lithium beryllium silicate (Pc, No. 7) was studied in r2SCAN + spin-orbit coupling, where its magnitude of the valence-band spin splitting equals 0.00 meV and its spin-splitting energy ΔE (CB) equals 0.00 meV.